Calculated properties

- clean (010) face of orthorhombic NiSi (Pnma, shortest axis b), Si atom (bonded to O and 3 C) of intact adsorbed SiMe3(OH), coverage 0.89 per nm²: r²SCAN ΔSCF on r²SCAN+rVV10 geometries (remark: its lab check passed, but had no case like this; the thin slab distorts; the surface is metastable, as it has a lower form) initial-state component of the Si 2p3/2 binding energy shift with respect to the substrate line 0.45 eV
- fluorinated (001) surface of monoclinic HfO$_2$ with a bridging F coverage of 7.6 nm⁻², Hf atom (bonded to 3 N and 5 C, and to O and F of the surface) of intact adsorbed HfCp(NMe2)3, coverage 0.95 per nm²: PBEsol ΔSCF on r²SCAN+rVV10 geometries (remark: its lab check passed, but had no case like this; one of several forms of this termination; the surface is metastable, as it has a lower form; its calibration, in a metal, may not carry over; less sure for a transition metal in a compound) E$_B$(Hf 4f7/2) (adsorbate-free surface E$_{vac}$ = 0, calibrated to one experimental line) 21.71 eV
- amorphous ZrSiO4, one Ne atom, at one cell's lowest site, centred 2.48 Å from the nearest atom of the undisturbed glass, closest contact Ne to O 2.60 Å: rev-vdW-DF2 on r²SCAN+rVV10 geometries (remark: not checked against measurements; a learned potential made the glass) binding energy of the dissolved species in the host (free gas as zero, negative if bound) 0.12 eV
- PH* on Al-terminated Ni$_2$Al$_3$(10-11): rev-vdW-DF2 sum of net atomic Bader charges over the adsorbate -1.44 e, ΔΦ upon adsorption (1 adsorbate per 1.21 nm²) 0.03 eV, upper end of the adsorbate's harmonic vibrational spectrum 2125 1/cm